Relaxed structures from a DFT study of interstitial O at the 1/2⟨111⟩ 71° mixed dislocation in Ta (Im-3m)

They can include metastable forms and reference structures, such as a clean host or a free molecule. Learned potentials proposed many of the starting structures, and made any amorphous part.

The defect in the dipole's cell (OTa414), relaxed in PBEsol with the first 219 atoms held:
415
Lattice="30.8487 0 -0.4737 1.2608 27.9065 0.4453 0 0 8.5265" pbc="T T T"
Ta 18.21 3.347 -0.18
Ta 30.353 10.195 -0.191
Ta 22.396 5.496 -0.124
Ta 30.56 5.538 -0.113
Ta 26.447 7.771 -0.126
Ta 18.468 7.927 -0.065
Ta 22.48 10.155 -0.084
Ta 14.782 10.532 0.032
Ta 18.66 12.712 -0.027
Ta 14.874 15.332 0.028
Ta 7.152 10.682 0.148
Ta 10.999 13.112 0.087
Ta 3.541 8.005 0.234
Ta 10.897 8.396 0.165
Ta 4.018 3.467 0.433
Ta 8.194 5.916 0.442
Ta 8.321 1.388 0.553
Ta 16.731 1.161 0.71
Ta 12.544 3.618 0.685
Ta 20.988 3.244 0.791
Ta 25.112 5.465 0.83
Ta 16.938 5.655 0.817
Ta 29.119 7.811 0.797
Ta 25.105 10.104 0.831
Ta 21.11 7.844 0.857
Ta 17.312 10.373 0.935
Ta 21.218 12.58 0.885
Ta 17.432 15.199 0.94
Ta 13.34 8.198 1.018
Ta 13.573 13.009 0.996
Ta 13.613 17.757 0.997
Ta 17.624 19.985 0.979
Ta 13.698 22.417 1.038
Ta 6.077 8.172 1.098
Ta 9.707 10.812 1.052
Ta 5.829 12.969 1.112
Ta 9.69 15.467 1.05
Ta 17.883 24.565 1.094
Ta 13.751 26.983 1.077
Ta 2.086 10.318 1.183
Ta 2.459 5.63 1.303
Ta 6.875 3.611 1.431
Ta 11.108 1.388 1.567
Ta 15.388 3.482 1.689
Ta 11.217 5.923 1.664
Ta 27.736 10.117 1.745
Ta 19.676 5.563 1.765
Ta 23.771 7.785 1.788
Ta 19.88 10.25 1.843
Ta 19.973 15.05 1.85
Ta 15.867 8.04 1.885
Ta 8.526 8.387 1.937
Ta 16.119 12.861 1.906
Ta 16.213 17.662 1.913
Ta 12.26 10.707 1.957
Ta 8.401 13.1 2.016
Ta 12.291 15.434 1.957
Ta 12.322 20.127 1.968
Ta 16.417 22.349 1.992
Ta 12.353 24.729 1.994
Ta 4.626 10.489 2.079
Ta 16.543 26.885 2.065
Ta 0.925 7.888 2.187
Ta 5.258 5.752 2.266
Ta 9.711 3.66 2.478
Ta 13.907 1.295 2.568
Ta 18.21 3.347 2.662
Ta 22.396 5.496 2.718
Ta 30.56 5.538 2.73
Ta 14.147 5.773 2.69
Ta 26.447 7.771 2.716
Ta 30.353 10.195 2.651
Ta 18.468 7.927 2.778
Ta 22.48 10.155 2.758
Ta 18.66 12.712 2.816
Ta 18.779 17.539 2.821
Ta 14.782 10.532 2.874
Ta 10.998 13.112 2.929
Ta 14.874 15.332 2.871
Ta 10.988 17.809 2.925
Ta 14.983 20.069 2.899
Ta 10.982 22.448 2.926
Ta 10.978 27.022 2.926
Ta 10.897 8.396 3.007
Ta 7.152 10.682 2.99
Ta 15.106 24.668 2.965
Ta 3.541 8.005 3.076
Ta 4.018 3.467 3.275
Ta 8.194 5.916 3.284
Ta 8.321 1.388 3.396
Ta 12.544 3.618 3.527
Ta 16.731 1.161 3.552
Ta 20.988 3.244 3.633
Ta 29.119 7.81 3.639
Ta 25.112 5.465 3.672
Ta 16.938 5.655 3.659
Ta 21.11 7.844 3.699
Ta 25.105 10.104 3.673
Ta 21.218 12.58 3.727
Ta 17.312 10.373 3.777
Ta 13.573 13.009 3.838
Ta 17.432 15.2 3.783
Ta 13.613 17.757 3.839
Ta 17.624 19.985 3.821
Ta 6.078 8.172 3.94
Ta 13.341 8.199 3.86
Ta 9.707 10.812 3.894
Ta 9.69 15.466 3.893
Ta 13.698 22.417 3.88
Ta 17.883 24.565 3.937
Ta 13.751 26.983 3.919
Ta 2.086 10.318 4.026
Ta 5.829 12.969 3.954
Ta 2.459 5.63 4.145
Ta 6.875 3.611 4.273
Ta 11.108 1.388 4.409
Ta 15.388 3.482 4.531
Ta 11.216 5.923 4.506
Ta 19.676 5.563 4.607
Ta 23.771 7.785 4.63
Ta 27.736 10.117 4.587
Ta 15.867 8.04 4.727
Ta 19.88 10.25 4.685
Ta 16.119 12.861 4.748
Ta 19.973 15.05 4.692
Ta 8.527 8.387 4.779
Ta 12.26 10.707 4.799
Ta 12.291 15.434 4.799
Ta 16.213 17.662 4.755
Ta 12.322 20.127 4.81
Ta 16.417 22.349 4.834
Ta 12.353 24.729 4.836
Ta 4.626 10.489 4.921
Ta 8.401 13.1 4.858
Ta 16.543 26.885 4.907
Ta 0.925 7.888 5.029
Ta 5.258 5.752 5.108
Ta 9.711 3.66 5.32
Ta 13.907 1.295 5.41
Ta 18.21 3.347 5.504
Ta 14.147 5.773 5.532
Ta 30.353 10.195 5.493
Ta 22.396 5.496 5.561
Ta 30.56 5.538 5.572
Ta 26.447 7.771 5.558
Ta 18.468 7.927 5.62
Ta 22.48 10.155 5.601
Ta 14.782 10.532 5.716
Ta 18.66 12.712 5.658
Ta 14.874 15.332 5.713
Ta 18.779 17.539 5.664
Ta 14.984 20.069 5.741
Ta 10.897 8.396 5.849
Ta 7.152 10.682 5.833
Ta 10.999 13.113 5.771
Ta 10.988 17.809 5.767
Ta 10.982 22.448 5.768
Ta 15.106 24.668 5.807
Ta 10.978 27.022 5.768
Ta 3.541 8.005 5.918
Ta 4.018 3.467 6.117
Ta 8.194 5.916 6.127
Ta 8.321 1.388 6.238
Ta 16.731 1.161 6.394
Ta 12.544 3.618 6.369
Ta 20.988 3.244 6.476
Ta 25.112 5.465 6.514
Ta 16.938 5.655 6.501
Ta 21.11 7.843 6.541
Ta 29.119 7.811 6.482
Ta 25.105 10.104 6.515
Ta 17.312 10.373 6.619
Ta 21.218 12.58 6.569
Ta 17.432 15.199 6.625
Ta 13.341 8.198 6.702
Ta 9.707 10.812 6.736
Ta 13.573 13.009 6.68
Ta 9.69 15.467 6.735
Ta 13.613 17.757 6.681
Ta 17.624 19.985 6.663
Ta 13.698 22.417 6.722
Ta 6.077 8.172 6.782
Ta 5.829 12.969 6.796
Ta 17.883 24.565 6.779
Ta 13.751 26.983 6.761
Ta 2.086 10.318 6.868
Ta 2.459 5.63 6.987
Ta 6.875 3.611 7.115
Ta 11.108 1.388 7.251
Ta 11.217 5.923 7.347
Ta 15.388 3.482 7.373
Ta 19.676 5.563 7.45
Ta 27.736 10.117 7.43
Ta 23.771 7.785 7.473
Ta 19.88 10.25 7.527
Ta 19.973 15.05 7.534
Ta 15.867 8.04 7.57
Ta 8.527 8.387 7.621
Ta 12.26 10.707 7.641
Ta 16.119 12.861 7.591
Ta 12.291 15.434 7.642
Ta 16.213 17.662 7.598
Ta 8.401 13.1 7.7
Ta 12.322 20.127 7.653
Ta 16.417 22.349 7.676
Ta 12.353 24.729 7.678
Ta 16.543 26.885 7.75
Ta 4.626 10.49 7.763
Ta 0.925 7.888 7.871
Ta 5.258 5.752 7.95
Ta 9.712 3.66 8.162
Ta 13.907 1.295 8.252
Ta 14.147 5.772 8.374
Ta 18.779 17.539 8.505
Ta 10.988 17.809 8.61
Ta 14.983 20.069 8.584
Ta 10.982 22.448 8.611
Ta 15.106 24.668 8.65
Ta 10.978 27.022 8.611
Ta 22.346 0.93 -0.158
Ta 30.263 14.952 -0.204
Ta 26.485 3.178 -0.101
Ta 26.405 12.441 -0.135
Ta 22.516 14.896 -0.077
Ta 26.371 17.077 -0.115
Ta 30.685 1.025 -0.033
Ta 19.154 22.26 0.1
Ta 3.28 12.801 0.206
Ta 23.537 24.306 0.248
Ta 19.362 26.753 0.207
Ta 27.784 26.522 0.375
Ta 27.6 21.93 0.59
Ta 25.119 0.887 0.835
Ta 29.003 12.505 0.767
Ta 25.092 14.786 0.836
Ta 28.935 17.229 0.762
Ta 25.171 19.524 0.78
Ta 29.243 3.232 0.865
Ta 21.303 17.374 0.89
Ta 1.271 24.475 0.943
Ta 5.419 26.905 0.948
Ta 9.649 20.138 1.038
Ta 5.553 22.375 1.015
Ta 9.609 24.735 1.018
Ta 5.737 17.716 1.092
Ta 1.681 19.926 1.104
Ta 21.938 22.14 1.079
Ta 1.958 15.125 1.17
Ta 22.183 26.622 1.195
Ta 26.356 24.273 1.314
Ta 2.68 1.163 1.414
Ta 30.575 26.619 1.355
Ta 30.838 22.194 1.455
Ta 19.551 1.029 1.695
Ta 27.693 14.805 1.744
Ta 31.448 17.448 1.65
Ta 27.891 0.922 1.827
Ta 23.741 3.182 1.764
Ta 27.83 5.48 1.783
Ta 23.801 12.473 1.802
Ta 23.821 17.195 1.814
Ta 27.527 19.472 1.861
Ta 20.215 19.873 1.874
Ta 4.081 24.6 1.912
Ta 8.21 26.991 1.934
Ta 8.355 17.792 2.006
Ta 4.316 20.022 2.017
Ta 8.268 22.43 1.97
Ta 0.729 12.641 2.144
Ta 4.508 15.28 2.074
Ta 24.862 21.99 2.139
Ta 20.701 24.433 2.076
Ta 24.984 26.53 2.207
Ta 1.182 3.332 2.305
Ta 5.521 1.296 2.395
Ta 29.217 24.322 2.362
Ta 30.263 14.957 2.637
Ta 29.99 19.758 2.636
Ta 22.343 0.931 2.685
Ta 26.486 3.178 2.741
Ta 26.404 12.442 2.708
Ta 26.367 17.074 2.726
Ta 22.724 19.698 2.747
Ta 30.69 1.028 2.808
Ta 22.516 14.897 2.764
Ta 2.574 26.77 2.811
Ta 6.975 20.096 2.948
Ta 2.807 22.291 2.898
Ta 19.156 22.259 2.943
Ta 6.857 24.685 2.887
Ta 3.279 12.802 3.048
Ta 7.088 15.405 2.986
Ta 3.142 17.6 3.021
Ta 19.362 26.752 3.049
Ta 23.55 24.3 3.093
Ta 27.778 26.525 3.226
Ta 27.915 21.994 3.376
Ta 29.003 12.507 3.608
Ta 28.922 17.234 3.607
Ta 25.152 19.502 3.621
Ta 25.117 0.889 3.679
Ta 29.243 3.233 3.708
Ta 25.091 14.79 3.68
Ta 21.303 17.373 3.733
Ta 1.248 24.457 3.772
Ta 5.416 26.901 3.79
Ta 5.735 17.716 3.934
Ta 1.7 19.913 3.946
Ta 9.648 20.138 3.879
Ta 21.955 22.138 3.919
Ta 5.542 22.374 3.857
Ta 9.609 24.734 3.859
Ta 1.961 15.116 4.013
Ta 22.192 26.615 4.041
Ta 26.407 24.245 4.161
Ta 30.59 26.628 4.207
Ta 2.683 1.167 4.255
Ta 30.875 22.165 4.272
Ta 19.553 1.026 4.537
Ta 31.453 17.437 4.493
Ta 23.742 3.181 4.608
Ta 27.83 5.48 4.625
Ta 23.801 12.473 4.644
Ta 27.691 14.804 4.585
Ta 27.891 0.921 4.67
Ta 23.819 17.189 4.658
Ta 27.516 19.53 4.689
Ta 20.216 19.873 4.716
Ta 4.088 24.599 4.748
Ta 8.357 17.791 4.847
Ta 8.267 22.43 4.812
Ta 8.211 26.991 4.776
Ta 4.511 15.278 4.917
Ta 4.329 20.017 4.856
Ta 20.71 24.43 4.916
Ta 0.729 12.639 4.987
Ta 24.932 21.976 4.976
Ta 1.182 3.332 5.149
Ta 25 26.516 5.051
Ta 5.522 1.298 5.237
Ta 29.264 24.299 5.188
Ta 22.348 0.927 5.528
Ta 26.404 12.441 5.55
Ta 30.262 14.954 5.479
Ta 29.997 19.747 5.463
Ta 26.488 3.175 5.583
Ta 22.516 14.895 5.608
Ta 26.378 17.086 5.565
Ta 22.728 19.705 5.589
Ta 2.594 26.781 5.65
Ta 30.689 1.028 5.65
Ta 2.826 22.29 5.74
Ta 6.865 24.688 5.728
Ta 7.09 15.404 5.828
Ta 6.984 20.094 5.789
Ta 19.157 22.259 5.784
Ta 3.279 12.802 5.891
Ta 3.15 17.598 5.866
Ta 23.565 24.291 5.933
Ta 19.364 26.75 5.891
Ta 27.792 26.51 6.076
Ta 27.966 21.965 6.193
Ta 25.122 0.883 6.521
Ta 29.245 3.233 6.55
Ta 29.003 12.507 6.451
Ta 25.094 14.788 6.52
Ta 28.94 17.236 6.451
Ta 25.147 19.496 6.466
Ta 21.302 17.373 6.574
Ta 1.3 24.516 6.601
Ta 5.423 26.904 6.634
Ta 9.651 20.138 6.722
Ta 5.56 22.375 6.695
Ta 9.612 24.735 6.702
Ta 5.737 17.714 6.778
Ta 1.726 19.889 6.782
Ta 21.95 22.14 6.766
Ta 1.958 15.122 6.855
Ta 22.19 26.619 6.88
Ta 31.106 22.187 6.992
Ta 26.403 24.231 6.996
Ta 2.684 1.167 7.099
Ta 30.585 26.629 7.056
Ta 31.457 17.449 7.347
Ta 19.552 1.028 7.378
Ta 23.74 3.183 7.449
Ta 27.693 14.807 7.428
Ta 27.891 0.926 7.51
Ta 27.83 5.479 7.467
Ta 23.801 12.474 7.487
Ta 23.818 17.191 7.498
Ta 27.511 19.441 7.512
Ta 20.218 19.872 7.558
Ta 4.098 24.603 7.595
Ta 8.212 26.991 7.618
Ta 8.356 17.792 7.69
Ta 4.331 20.022 7.703
Ta 8.272 22.43 7.654
Ta 0.731 12.64 7.829
Ta 4.511 15.276 7.758
Ta 24.823 21.989 7.804
Ta 20.707 24.436 7.76
Ta 24.996 26.519 7.888
Ta 1.183 3.333 7.99
Ta 29.255 24.259 8.03
Ta 5.522 1.298 8.08
O 29.467 22.066 8.242
Ta 29.951 19.834 8.285
Ta 22.729 19.701 8.436
Ta 2.584 26.774 8.498
Ta 6.98 20.094 8.633
Ta 2.862 22.293 8.593
Ta 6.862 24.689 8.57
Ta 7.089 15.405 8.67
Ta 3.149 17.601 8.713

The defect in the dipole's cell (OTa414), relaxed in PBEsol with the first 219 atoms held:
415
Lattice="30.8487 0 -0.4737 1.2608 27.9065 0.4453 0 0 8.5265" pbc="T T T"
Ta 18.21 3.347 -0.18
Ta 30.353 10.195 -0.191
Ta 22.396 5.496 -0.124
Ta 26.447 7.771 -0.126
Ta 18.468 7.927 -0.065
Ta 22.48 10.155 -0.084
Ta 22.518 14.903 -0.082
Ta 14.782 10.532 0.032
Ta 18.66 12.712 -0.027
Ta 14.874 15.332 0.028
Ta 7.152 10.682 0.148
Ta 10.999 13.112 0.087
Ta 19.155 22.257 0.098
Ta 3.541 8.005 0.234
Ta 10.897 8.396 0.165
Ta 19.362 26.751 0.205
Ta 8.194 5.916 0.442
Ta 16.731 1.161 0.71
Ta 12.544 3.618 0.685
Ta 20.988 3.244 0.791
Ta 25.112 5.465 0.83
Ta 16.938 5.655 0.817
Ta 29.119 7.811 0.797
Ta 25.105 10.104 0.831
Ta 21.11 7.844 0.857
Ta 17.312 10.373 0.935
Ta 21.218 12.58 0.885
Ta 17.432 15.199 0.94
Ta 21.309 17.38 0.883
Ta 13.34 8.198 1.018
Ta 13.573 13.009 0.996
Ta 13.613 17.757 0.997
Ta 17.624 19.985 0.979
Ta 13.698 22.417 1.038
Ta 6.077 8.172 1.098
Ta 9.707 10.812 1.052
Ta 17.883 24.565 1.094
Ta 13.751 26.983 1.077
Ta 2.086 10.318 1.183
Ta 2.459 5.63 1.303
Ta 6.875 3.611 1.431
Ta 11.108 1.388 1.567
Ta 19.551 1.027 1.691
Ta 15.388 3.482 1.689
Ta 11.217 5.923 1.664
Ta 27.736 10.117 1.745
Ta 23.741 3.183 1.763
Ta 27.831 5.48 1.782
Ta 19.676 5.563 1.765
Ta 23.771 7.785 1.788
Ta 19.88 10.25 1.843
Ta 23.802 12.478 1.799
Ta 19.973 15.05 1.85
Ta 15.867 8.04 1.885
Ta 8.526 8.387 1.937
Ta 16.119 12.861 1.906
Ta 16.213 17.662 1.913
Ta 20.225 19.872 1.871
Ta 12.26 10.707 1.957
Ta 8.401 13.1 2.016
Ta 12.291 15.434 1.957
Ta 16.417 22.349 1.992
Ta 4.626 10.489 2.079
Ta 20.705 24.43 2.068
Ta 16.543 26.885 2.065
Ta 0.925 7.888 2.187
Ta 5.258 5.752 2.266
Ta 9.711 3.66 2.478
Ta 13.907 1.295 2.568
Ta 18.21 3.347 2.662
Ta 22.396 5.496 2.718
Ta 14.147 5.773 2.69
Ta 26.447 7.771 2.716
Ta 30.353 10.195 2.651
Ta 18.468 7.927 2.778
Ta 22.48 10.155 2.758
Ta 18.66 12.712 2.816
Ta 22.518 14.903 2.76
Ta 18.779 17.539 2.821
Ta 14.782 10.532 2.874
Ta 10.998 13.112 2.929
Ta 14.874 15.332 2.871
Ta 14.983 20.069 2.899
Ta 19.155 22.257 2.94
Ta 10.897 8.396 3.007
Ta 7.152 10.682 2.99
Ta 15.106 24.668 2.965
Ta 19.362 26.751 3.047
Ta 3.541 8.005 3.076
Ta 8.194 5.916 3.284
Ta 12.544 3.618 3.527
Ta 16.731 1.161 3.552
Ta 20.988 3.244 3.633
Ta 29.119 7.81 3.639
Ta 25.112 5.465 3.672
Ta 16.938 5.655 3.659
Ta 21.11 7.844 3.699
Ta 25.105 10.104 3.673
Ta 21.218 12.58 3.727
Ta 21.309 17.379 3.725
Ta 17.312 10.373 3.777
Ta 13.573 13.009 3.838
Ta 17.432 15.2 3.783
Ta 13.613 17.757 3.839
Ta 17.624 19.985 3.821
Ta 6.078 8.172 3.94
Ta 13.341 8.199 3.86
Ta 9.707 10.812 3.894
Ta 13.698 22.417 3.88
Ta 17.883 24.565 3.937
Ta 13.751 26.983 3.919
Ta 2.086 10.318 4.026
Ta 2.459 5.63 4.145
Ta 6.875 3.611 4.273
Ta 11.108 1.388 4.409
Ta 19.551 1.027 4.533
Ta 15.388 3.482 4.531
Ta 11.216 5.923 4.506
Ta 23.74 3.183 4.605
Ta 27.831 5.48 4.624
Ta 19.676 5.563 4.607
Ta 23.771 7.785 4.63
Ta 27.736 10.117 4.587
Ta 23.802 12.478 4.641
Ta 15.867 8.04 4.727
Ta 19.88 10.25 4.685
Ta 16.119 12.861 4.748
Ta 19.973 15.05 4.692
Ta 20.225 19.872 4.714
Ta 8.527 8.387 4.779
Ta 12.26 10.707 4.799
Ta 12.291 15.434 4.799
Ta 16.213 17.662 4.755
Ta 16.417 22.349 4.834
Ta 4.626 10.489 4.921
Ta 8.401 13.1 4.858
Ta 20.705 24.43 4.911
Ta 16.543 26.885 4.907
Ta 0.925 7.888 5.029
Ta 5.258 5.752 5.108
Ta 9.711 3.66 5.32
Ta 13.907 1.295 5.41
Ta 18.21 3.347 5.504
Ta 14.147 5.773 5.532
Ta 30.353 10.195 5.493
Ta 22.396 5.496 5.561
Ta 26.447 7.771 5.558
Ta 18.468 7.927 5.62
Ta 22.48 10.155 5.601
Ta 22.518 14.903 5.602
Ta 14.782 10.532 5.716
Ta 18.66 12.712 5.658
Ta 14.874 15.332 5.713
Ta 18.779 17.539 5.664
Ta 14.984 20.069 5.741
Ta 10.897 8.396 5.849
Ta 7.152 10.682 5.833
Ta 10.999 13.113 5.771
Ta 19.155 22.257 5.782
Ta 15.106 24.668 5.807
Ta 3.541 8.005 5.918
Ta 19.362 26.751 5.889
Ta 8.194 5.916 6.127
Ta 16.731 1.161 6.394
Ta 12.544 3.618 6.369
Ta 20.988 3.244 6.476
Ta 25.112 5.465 6.514
Ta 16.938 5.655 6.501
Ta 21.11 7.843 6.541
Ta 29.119 7.811 6.482
Ta 25.105 10.104 6.515
Ta 17.312 10.373 6.619
Ta 21.218 12.58 6.569
Ta 17.432 15.199 6.625
Ta 21.309 17.379 6.567
Ta 13.341 8.198 6.702
Ta 9.707 10.812 6.736
Ta 13.573 13.009 6.68
Ta 13.613 17.757 6.681
Ta 17.624 19.985 6.663
Ta 13.698 22.417 6.722
Ta 6.077 8.172 6.782
Ta 17.883 24.565 6.779
Ta 13.751 26.983 6.761
Ta 2.086 10.318 6.868
Ta 2.459 5.63 6.987
Ta 6.875 3.611 7.115
Ta 11.108 1.388 7.251
Ta 11.217 5.923 7.347
Ta 19.551 1.027 7.376
Ta 23.741 3.183 7.447
Ta 15.388 3.482 7.373
Ta 19.676 5.563 7.45
Ta 27.736 10.117 7.43
Ta 27.831 5.48 7.467
Ta 23.771 7.785 7.473
Ta 19.88 10.25 7.527
Ta 23.802 12.478 7.484
Ta 19.973 15.05 7.534
Ta 15.867 8.04 7.57
Ta 8.527 8.387 7.621
Ta 12.26 10.707 7.641
Ta 16.119 12.861 7.591
Ta 12.291 15.434 7.642
Ta 16.213 17.662 7.598
Ta 20.225 19.872 7.555
Ta 8.401 13.1 7.7
Ta 16.417 22.349 7.676
Ta 16.543 26.885 7.75
Ta 4.626 10.49 7.763
Ta 20.705 24.43 7.752
Ta 0.925 7.888 7.871
Ta 5.258 5.752 7.95
Ta 9.712 3.66 8.162
Ta 13.907 1.295 8.252
Ta 14.147 5.772 8.374
Ta 18.779 17.539 8.505
Ta 14.983 20.069 8.584
Ta 15.106 24.668 8.65
Ta 22.342 0.934 -0.162
Ta 30.262 14.933 -0.189
Ta 26.488 3.18 -0.105
Ta 30.559 5.537 -0.112
Ta 26.401 12.447 -0.133
Ta 30.689 1.021 -0.034
Ta 3.283 12.798 0.208
Ta 23.535 24.308 0.231
Ta 4.016 3.468 0.433
Ta 27.727 22.011 0.433
Ta 27.775 26.531 0.367
Ta 8.322 1.39 0.551
Ta 25.116 0.899 0.83
Ta 28.999 12.502 0.772
Ta 25.089 14.802 0.832
Ta 28.933 17.208 0.79
Ta 25.212 19.525 0.768
Ta 29.244 3.231 0.866
Ta 5.399 26.897 0.945
Ta 9.692 15.464 1.048
Ta 9.656 20.137 1.032
Ta 5.598 22.38 1.009
Ta 1.222 24.397 0.972
Ta 9.612 24.742 1.01
Ta 5.83 12.967 1.111
Ta 5.748 17.717 1.095
Ta 1.681 19.951 1.137
Ta 21.937 22.139 1.065
O 1.364 22.182 1.095
Ta 1.968 15.107 1.18
Ta 22.179 26.623 1.19
Ta 26.343 24.279 1.285
Ta 2.666 1.153 1.416
Ta 30.579 26.616 1.368
Ta 30.437 22.071 1.643
Ta 27.685 14.809 1.748
Ta 31.478 17.388 1.68
Ta 27.894 0.926 1.823
Ta 23.83 17.207 1.803
Ta 27.605 19.559 1.829
Ta 4.065 24.587 1.906
Ta 8.206 26.994 1.929
Ta 8.363 17.793 2.002
Ta 4.324 20.029 2.012
Ta 12.323 20.127 1.967
Ta 8.274 22.436 1.962
Ta 12.353 24.73 1.992
Ta 0.728 12.63 2.149
Ta 4.519 15.279 2.08
Ta 24.834 21.998 2.093
Ta 24.971 26.539 2.191
Ta 1.183 3.329 2.305
Ta 5.51 1.293 2.393
Ta 29.158 24.344 2.356
Ta 22.339 0.935 2.681
Ta 26.489 3.179 2.737
Ta 30.56 5.538 2.731
Ta 26.4 12.446 2.709
Ta 30.266 14.928 2.653
Ta 26.377 17.112 2.712
Ta 22.753 19.713 2.743
Ta 30.692 1.015 2.809
Ta 30.038 19.607 2.75
Ta 2.547 26.743 2.804
Ta 10.991 17.807 2.922
Ta 6.98 20.101 2.94
Ta 2.742 22.287 2.874
Ta 10.984 22.449 2.922
Ta 6.848 24.691 2.874
Ta 10.98 27.023 2.923
Ta 3.282 12.798 3.05
Ta 7.094 15.407 2.985
Ta 3.161 17.6 3.032
Ta 23.529 24.304 3.074
Ta 27.761 26.543 3.216
Ta 4.015 3.466 3.275
Ta 27.829 22.01 3.334
Ta 8.321 1.388 3.393
Ta 28.999 12.503 3.613
Ta 28.919 17.187 3.633
Ta 25.204 19.525 3.595
Ta 25.113 0.899 3.675
Ta 29.245 3.23 3.709
Ta 25.089 14.803 3.673
Ta 5.535 22.379 3.837
Ta 1.195 24.442 3.82
Ta 5.39 26.893 3.783
Ta 9.691 15.465 3.89
Ta 5.74 17.718 3.93
Ta 9.65 20.141 3.874
Ta 21.939 22.139 3.906
Ta 9.607 24.738 3.854
Ta 5.83 12.967 3.953
Ta 1.97 15.11 4.023
Ta 1.709 19.896 4.012
Ta 22.18 26.622 4.033
Ta 26.359 24.272 4.132
Ta 30.581 26.617 4.22
Ta 2.67 1.156 4.258
Ta 30.803 22.13 4.393
Ta 31.464 17.402 4.531
Ta 27.686 14.81 4.591
Ta 23.83 17.207 4.645
Ta 27.893 0.925 4.667
Ta 27.566 19.522 4.68
Ta 4.051 24.577 4.733
Ta 8.361 17.794 4.843
Ta 4.331 20.022 4.85
Ta 12.324 20.127 4.807
Ta 8.262 22.436 4.804
Ta 12.355 24.73 4.833
Ta 8.203 26.992 4.771
Ta 4.523 15.27 4.922
Ta 24.867 21.997 4.93
Ta 0.73 12.63 4.992
Ta 24.983 26.529 5.039
Ta 1.183 3.33 5.148
Ta 5.514 1.298 5.234
Ta 29.226 24.3 5.198
Ta 22.343 0.931 5.523
Ta 30.263 14.924 5.496
Ta 26.49 3.177 5.581
Ta 30.559 5.538 5.572
Ta 26.4 12.447 5.551
Ta 26.379 17.102 5.559
Ta 22.747 19.713 5.583
Ta 30.014 19.717 5.558
Ta 30.69 1.015 5.652
Ta 2.803 22.274 5.702
Ta 6.858 24.693 5.711
Ta 2.565 26.753 5.656
Ta 7.096 15.404 5.827
Ta 10.993 17.806 5.763
Ta 6.993 20.096 5.778
Ta 10.983 22.449 5.763
Ta 10.982 27.024 5.765
Ta 3.283 12.797 5.893
Ta 3.168 17.589 5.878
Ta 23.542 24.3 5.915
Ta 4.015 3.467 6.118
Ta 27.782 26.522 6.06
Ta 8.323 1.391 6.235
Ta 27.919 21.988 6.158
Ta 25.186 19.524 6.441
Ta 25.119 0.894 6.516
Ta 29 12.502 6.457
Ta 25.089 14.8 6.516
Ta 28.939 17.208 6.475
Ta 29.247 3.228 6.551
Ta 5.411 26.908 6.623
Ta 9.693 15.464 6.733
Ta 9.66 20.137 6.715
Ta 21.944 22.139 6.749
Ta 5.563 22.377 6.681
Ta 1.244 24.432 6.651
Ta 9.617 24.741 6.695
Ta 5.83 12.968 6.796
Ta 5.751 17.712 6.775
Ta 1.722 19.888 6.833
Ta 1.967 15.113 6.863
Ta 22.181 26.621 6.874
Ta 26.381 24.256 6.972
Ta 2.668 1.156 7.101
Ta 30.591 26.6 7.069
Ta 30.863 22.115 7.23
Ta 27.686 14.81 7.434
Ta 31.479 17.413 7.379
Ta 27.896 0.921 7.506
Ta 23.83 17.209 7.488
Ta 27.555 19.509 7.505
Ta 8.284 22.437 7.642
Ta 4.102 24.636 7.565
Ta 8.211 26.995 7.615
Ta 8.365 17.792 7.688
Ta 4.365 19.988 7.683
Ta 12.326 20.126 7.651
Ta 12.358 24.73 7.676
Ta 0.73 12.633 7.834
Ta 4.519 15.275 7.764
Ta 24.851 22.001 7.779
Ta 24.98 26.535 7.875
Ta 1.184 3.331 7.99
Ta 29.217 24.29 8.029
Ta 5.514 1.297 8.079
Ta 26.377 17.102 8.403
Ta 22.757 19.716 8.429
Ta 29.995 19.668 8.377
Ta 3.037 22.292 8.424
Ta 2.557 26.755 8.506
Ta 10.993 17.806 8.605
Ta 6.997 20.098 8.626
Ta 10.988 22.449 8.606
Ta 6.867 24.696 8.557
Ta 10.983 27.024 8.607
Ta 7.096 15.403 8.669
Ta 3.167 17.596 8.729
